Ga4Al2As5N in Pm, neutral As vacancy (site 2 of 5), 24-atom cell
functional: LDA
computed energy gap between occupied and unoccupied states: 0.000 eV

silicon phosphide, neutral Si_P defect (site 1 of 3) in a sheet, 36-atom cell
functional: HSE06@PBE
computed energy gap between occupied and unoccupied states: 1.339 eV
total spin moment ms of the cell: 1 μ_B
maximum site-projected spin moment: 0.234 μ_B